{"formula": "HfTaGa", "sg": "P4/nmm", "xc": "GGA-PBEsol", "ω_max(Γ) of the simulation cell [cm⁻¹]": 229.9}
{"formula": "PtSe2O8", "sg": "C2/m", "xc": "HSE06+D3", "ω_max(Γ) of the simulation cell [cm⁻¹]": 1034}
{"formula": "Cs2NiF5", "sg": "P4/mmm", "case": "under uniaxial strain of -2.4% in the [001] direction", "xc": "r²SCAN", "ω_max(Γ) of the simulation cell [cm⁻¹]": 574.3, "largest atomic spin magnetic moment [μB]": 0.829, "E_strain [meV per atom]": 2.548, "uniaxial stress σ (positive in tension) [GPa]": -1.669}
{"formula": "SbAsO4", "sg": "I4_1/a", "xc": "MACE-MPA-0+D3(BJ) (machine-learned potential)", "ω_max(Γ) of the simulation cell [cm⁻¹]": 735.8}